Q: What does ωB97M-V/SMD//B3LYP-D4 with no outer waters give for the aqueous conversion of [Pb(NO3)2(H2O)2] (roughly pentagonal pyramidal, singlet, ligand bound by 4 O) to [Pb(NO3)2(H2O)4] (pentagonal pyramidal, singlet, ligand bound by 2 O) (balanced by liquid water; ligand, in any protonation state: nitrate) (remark: not checked against measurements; a structure keeps a stray imaginary mode)?
A: The ΔG° at 25 °C is 20.2 kJ/mol.

Q: What does PBE0-D3(BJ)/SMD//B3LYP-D4 with no outer waters give for the aqueous conversion of [Cu(C5H7NO4)(H2O)3] (square pyramidal, doublet, ligand bound by 1 amine N and 1 carboxyl O) to [Cu(C5H7NO4)(H2O)2] (square pyramidal, doublet, ligand bound by 1 amine N and 2 carboxyl O) (balanced by liquid water; ligand, in any protonation state: L-glutamate) (remark: not checked against measurements)?
A: The ΔG° at 25 °C is 3.8 kJ/mol.

Q: What does r2SCAN-D4/SMD//B3LYP-D4 with no outer waters give for the aqueous conversion of [Zn(C6H5N3)(H2O)5]²⁺ (octahedral, singlet, ligand bound by 1 ring N, protonated at ring N) to [Zn(C6H5N3)(H2O)4]²⁺ (trigonal bipyramidal, singlet, ligand bound by 1 ring N, protonated at ring N) (balanced by liquid water; ligand, in any protonation state: benzotriazole) (remark: not checked against measurements)?
A: The ΔG° at 25 °C is 13.7 kJ/mol.

Q: What does PBE0-D3(BJ)/SMD//B3LYP-D4 with no outer waters give for the aqueous conversion of [CeCl2(H2O)6]²⁺ (square antiprismatic, singlet) to [CeCl2(H2O)5]²⁺ (pentagonal bipyramidal, singlet) (atom balance closed with H2O(liq)) (remark: not checked against measurements)?
A: The ΔG° at 25 °C is 9.0 kJ/mol.

Q: What does r2SCAN-D4/SMD//B3LYP-D4 with no outer waters give for the aqueous conversion of [Cu(C3H5NO2S)(H2O)]⁻ (distorted T-shaped, singlet, ligand bound by 1 amine N and 1 thiol S) to [Cu(C3H6NO2S)(OH)]⁻ (linear, singlet, ligand bound by 1 thiol S, protonated at amine N) (balanced by liquid water; ligand, in any protonation state: L-cysteinate) (remark: not checked against measurements)?
A: The ΔG° at 25 °C is -8.8 kJ/mol.

Q: What does LC-ωPBE-D3(BJ)/SMD//B3LYP-D4 with no outer waters give for the aqueous conversion of [Cu(HO2)(H2O)4]⁺ (square pyramidal, doublet, ligand bound by 1 O, protonated at O) to [Cu(HO2)(H2O)5]⁺ (octahedral, doublet, ligand bound by 1 O, protonated at O) (balanced by liquid water; ligand, in any protonation state: peroxide) (remark: not checked against measurements)?
A: The ΔG° at 25 °C is 11.8 kJ/mol.

Task: estimate the ωB97M-V/SMD//B3LYP-D4 with 12 explicit outer waters and a learned potential's vibrations result for the aqueous conversion of [Cu(C2H7NO)2(H2O)2]²⁺ (octahedral, doublet, ligand bound by 2 alcohol OH and 2 amine N, protonated at coordinated alcohol O ×2) to [Cu(C2H7NO)2(H2O)3]²⁺ (octahedral, doublet, ligand bound by 1 alcohol OH and 2 amine N, protonated at alcohol O and coordinated alcohol O) (balanced by liquid water; ligand, in any protonation state: ethanolamine) (remark: not checked against measurements; unsure by about 10 kJ/mol).
Answer: ΔG° at 25 °C 14.0 kJ/mol

Task: estimate the ωB97M-V/SMD//B3LYP-D4 with no outer waters result for the aqueous conversion of [In(H3SiO4)2(H2O)4]⁺ (octahedral, singlet, ligand bound by 2 O, protonated at O ×6) to [In(H3SiO4)2(H2O)5]⁺ (pentagonal bipyramidal, singlet, ligand bound by 2 O, protonated at O ×6) (balanced by liquid water; ligand, in any protonation state: silicate) (remark: not checked against measurements).
Answer: ΔG° at 25 °C 21.1 kJ/mol

Task: estimate the ωB97M-V/SMD//B3LYP-D4 with no outer waters result for the aqueous conversion of [Zn(C2H8N2)(OH)(H2O)2]⁺ (distorted trigonal bipyramidal, singlet, ligand bound by 2 amine N) to [Zn(C2H8N2)(OH)(H2O)]⁺ (tetrahedral, singlet, ligand bound by 2 amine N) (balanced by liquid water; ligand, in any protonation state: ethylenediamine) (remark: not checked against measurements).
Answer: ΔG° at 25 °C -6.0 kJ/mol

Q: What does ωB97M-V/SMD//B3LYP-D4 with no outer waters give for the aqueous conversion of [VOCl2(OH)(H2O)]⁻ (distorted trigonal bipyramidal, doublet) to [VOCl2(OH)(H2O)2]⁻ (octahedral, doublet) (atom balance closed with H2O(liq)) (remark: not checked against measurements)?
A: The ΔG° at 25 °C is 12.4 kJ/mol.

Q: What does LC-ωPBE-D3(BJ)/SMD//B3LYP-D4 with no outer waters give for the aqueous conversion of [Cu(C3H4N2)(H2O)2]⁺ (distorted T-shaped, singlet, ligand bound by 1 ring N, protonated at ring N) to [Cu(C3H4N2)(H2O)]⁺ (linear, singlet, ligand bound by 1 ring N, protonated at ring N) (balanced by liquid water; ligand, in any protonation state: imidazole) (remark: not checked against measurements)?
A: The ΔG° at 25 °C is -6.3 kJ/mol.

Task: estimate the LC-ωPBE-D3(BJ)/SMD//B3LYP-D4 with no outer waters result for the aqueous conversion of [Zn(C2H3N3)(H2O)5]²⁺ (octahedral, singlet, ligand bound by 1 ring N, protonated at ring N) to [Zn(C2H3N3)(H2O)4]²⁺ (trigonal bipyramidal, singlet, ligand bound by 1 ring N, protonated at ring N) (balanced by liquid water; ligand, in any protonation state: 1,2,3-triazole) (remark: not checked against measurements).
Answer: ΔG° at 25 °C 3.4 kJ/mol

Task: estimate the LC-ωPBE-D3(BJ)/SMD//B3LYP-D4 with no outer waters result for the aqueous conversion of [ZrF(H2O)7]³⁺ (dodecahedral, singlet) to [ZrF(H2O)8]³⁺ (tricapped trigonal prismatic, singlet) (atom balance closed with H2O(liq)) (remark: not checked against measurements).
Answer: ΔG° at 25 °C 26.1 kJ/mol

Task: estimate the PBE0-D3(BJ)/SMD//B3LYP-D4 with no outer waters result for the aqueous conversion of [Hg(NH3)2(H2O)3]²⁺ (trigonal bipyramidal, singlet) to [Hg(NH3)2(H2O)2]²⁺ (seesaw, singlet) (atom balance closed with H2O(liq)) (remark: not checked against measurements).
Answer: ΔG° at 25 °C -7.8 kJ/mol

Task: estimate the ωB97M-V/SMD//B3LYP-D4 with 12 explicit outer waters and a learned potential's vibrations result for the aqueous conversion of [MoOF2(OH)2]⁻ (trigonal bipyramidal, doublet) to [MoOF2(OH)2(H2O)]⁻ (octahedral, doublet) (atom balance closed with H2O(liq)) (remark: not checked against measurements; unsure by about 10 kJ/mol).
Answer: ΔG° at 25 °C 1.0 kJ/mol

Q: What does r2SCAN-D4/SMD//B3LYP-D4 with no outer waters give for the aqueous conversion of [Cu(SO3)(H2O)3] (square pyramidal, doublet, ligand bound by 2 O) to [Cu(SO3)(H2O)4] (trigonal bipyramidal, doublet, ligand bound by 1 S) (balanced by liquid water; ligand, in any protonation state: sulfite) (remark: not checked against measurements)?
A: The ΔG° at 25 °C is -3.7 kJ/mol.